Calculated properties

formula	symmetry	method	result
trigonal TaCo3Ga2	P-3m1	r²SCAN	average interband ε2 from 800 to 2500 nm 21.5; volume-normalized absorption cross-section of a small spherical particle in water, averaged over λ = 700–1350 nm 3.19 μm² per μm³; volume-normalized absorption cross-section of a small spherical particle in water, averaged over λ = 400–700 nm 8.2 μm² per μm³
langbeinite-type Cs2Mg2W3O12	-	HSE06	computed band gap 6.4 eV